Mg3Al3Cd (Cm) / DFT (PBE) (remark: doubtful: it includes the strain energy of another functional's geometry) / energy of mixing from Mg3Al4 and Mg3Cd4 in the C2/m structure: 13.84 meV/atom